First-principles data

* V<sub>3</sub>CrO<sub>4</sub>Br<sub>4</sub>, 2D sheet: PBE (remark: doubtful) energy of mixing from VOBr and CrOBr as such sheets 2.160 meV/atom